First-principles data

Q: What does PBEsol give for the (11-20) face of LaPdAuAg (R3m) (film thickness 11.5 Å)?
A: The work function is 3.9 eV.

Q: What does r²SCAN+D3(BJ) give for the (100) face of Pd4AgSn (C2/m) (film thickness 8.4 Å)?
A: The work function is 4.4 eV.

Q: What does r2SCAN give for the (010) face of Hf2CoSi2 (C2/m) (film thickness 7.7 Å)?
A: The work function is 4.4 eV.

Task: estimate the HSE06 result for the (110) face of Hf2VZn (P4/mmm) (film thickness 20.8 Å) (remark: doubtful: the result may owe much to the strain of another method's geometry).
Answer: work function 3.9 eV